YScCS [P63mc], (11-20) surface, 3.5 Å film
functional: PET-OMat-S (machine-learned potential)
surface energy per unit area: 1.08 J/m²

Rh4NiSi2 [R-3m], As substituting for Si, 1 in 8
functional: PBEsol
density of states N(E) averaged over approximately E_F ± 0.4 eV: 0.786 states/eV per atom

Rh2PtSn [P4/mmm]
functional: r2SCAN
length of lattice vector a: 4.003 Å
c-axis lattice parameter: 3.860 Å

Pd4CuAl3 [P4/mmm, tetragonal], (110)-oriented surface, 8.6 Å film
functional: PBEsol
remark: doubtful
density of states N(E) averaged over approximately E_F ± 0.2 eV: 0.375 states/eV per atom

SbTe [P-3m1, trigonal], rhenium at the antimony position (Re(Sb)) (site 2 of 3), 1 in 18
functional: r2SCAN
remark: doubtful
total spin moment per cell: 0.500 μB
largest local magnetic moment (spin contribution): 0.282 μB

Ba3UAgS6 [R-3c, rhombohedral], protactinium at the uranium position (Pa(U)), 1 in 4
functional: r2SCAN
total spin moment per cell: 3 μB
largest local magnetic moment (spin contribution): 1.165 μB

BiInO3 [Pnma, orthorhombic], (001)-oriented surface, 5.6 Å film
functional: PBEsol
surface energy per unit area: 0.56 J/m²

In3SbTe2 [P-3m1, trigonal], (10-10)-oriented surface, 7.5 Å film
functional: r2SCAN
E_vac − E_CBM: 3.97 eV

ZrTaC2 [Pmmn], (010) surface, 6.8 Å film
functional: HSE06
computed bandgap energy: 0.00 eV

Zr6ZnSb2 [P-62m], (10-10) surface, 19.8 Å film
functional: PBEsol
computed bandgap energy: 0.00 eV

WRhPt3Ni [Cmcm, orthorhombic], (010)-oriented surface, 14.0 Å film
functional: AM05
vacuum work function: 4.81 eV

SrGaSi [P-6m2], In substituting for Ga, 1 in 8
functional: r2SCAN+SOC
remark: doubtful: it includes the strain energy of another functional's geometry
substitutional energy: 0.54 eV

RbTlS [C2/m, monoclinic], neutral thallium on the sulfur site (Tl(S)), 36-atom cell
functional: vdW-DF-cx
total spin moment per cell: 1.002 μB
largest local magnetic moment (spin contribution): 0.291 μB

RbGeSbBr6 [P312, trigonal], (11-20)-oriented surface, 10.8 Å film
functional: sX-LDA
E_vac − E_CBM: 4.27 eV

TiMnRuSn [F-43m, cubic]
functional: MACE-MPA-0 (machine-learned potential)
lowest ω_opt(Γ) (< 0 if imaginary): 200.0 1/cm

Zn2SeTe [Cm, monoclinic], (010)-oriented surface, 10.4 Å film
functional: HSE06
surface energy per unit area: 0.29 J/m²

Au3Cu3Ga [P63/m, hexagonal], (0001)-oriented surface, 11.2 Å film
functional: BLYP
remark: doubtful: it includes the strain energy of another functional's geometry
surface energy per unit area: 0.49 J/m²

PtSe4 [P21/c, monoclinic]
functional: HSE06+D3(BJ)
remark: doubtful: it includes the strain energy of another functional's geometry
enthalpy of formation: -0.19 eV/atom

InCr4CoSe8 [F-43m, cubic], neutral cobalt on the chromium site (Co(Cr)), 28-atom cell
functional: N12
density of states N(E) averaged over approximately E_F ± 0.4 eV: 0.464 states/eV per atom
near-E_F spin polarization: 54.66 %
total spin moment per cell: 16.6 μB
largest local magnetic moment (spin contribution): 2.811 μB

Pd2ZnIn [P4/mmm], Si substituting for In, 1 in 8
functional: HSE06
density of states N(E) averaged over approximately E_F ± 0.4 eV: 0.270 states/eV per atom

Ni3AgAl4 [P4/mmm], neutral Ni-on-Ag antisite, 32-atom cell, from the pure elements
functional: BEEF-vdW
remark: doubtful: it includes the strain energy of another functional's geometry
E_f: -1.03 eV

MnRhNiGa [F-43m, cubic], (110)-oriented surface, 4.2 Å film
functional: r2SCAN
average nearest-neighbor distance: 2.509 Å
film thickness (nucleus to nucleus): 2.529 Å
shortest interatomic distance: 2.495 Å

cubic perovskite CsMnCl3
functional: DSH
computed largest gap near E_F: 6.906 eV
computed HOMO-LUMO gap: 6.906 eV
largest local magnetic moment (spin contribution): 4.704 μB

α-Ga2O3, copper at the gallium position (Cu(Ga)), 1 in 16
functional: HSE06
remark: doubtful
computed largest gap near E_F: 2.939 eV
experiment: undoped Ga2O3 (α, corundum, R-3c): band gap 5.1 eV

HgZnS2 [Pmc21, orthorhombic]
functional: TASK
average electron effective mass: 0.17 m_e

ScHfAg [Pnma], (001) surface, 12.0 Å film
functional: HSE06
computed bandgap energy: 0.00 eV

SrGe2As2, 2D form
functional: r2SCAN
length of lattice vector a: 3.950 Å
vertical distance between the top and bottom atoms: 6.742 Å

ScTaC2 [Pmmn, orthorhombic]
functional: PBEsol
incompressibility: 248 GPa

MgScIrNi [F-43m, cubic], (110)-oriented surface, 8.8 Å film
functional: r2SCAN
surface energy per unit area: 1.66 J/m²

RbPS3 [Immm, orthorhombic], neutral sulfur monovacancy (V(S)) (3-fold site), 40-atom cell, from the pure elements
functional: rVV10
remark: doubtful: it includes the strain energy of another functional's geometry
E_f: 1.00 eV

K3F2Br [Immm, orthorhombic], (100)-oriented surface, 4.3 Å film
functional: HSE06
average nearest-neighbor distance: 2.620 Å
film thickness (nucleus to nucleus): 2.264 Å
shortest interatomic distance: 2.528 Å

Mg2AuGaSe4 [I-42m, tetragonal], (100)-oriented surface, 14.8 Å film
functional: PBEsol
surface energy per unit area: 0.58 J/m²